DFT results

Hf-Pd-Zn compound HfPd4Zn3 (Pmma) / DFT (r2SCAN) / EFG Vzz (Hf): -8.02 ×10²¹ V/m² / Hf-site field-gradient asymmetry parameter: 0.73 / magnitude of e²qQ/h at the Hf site: 654 MHz / maximum hafnium nuclear quadrupole resonance (NQR) frequency: 132 MHz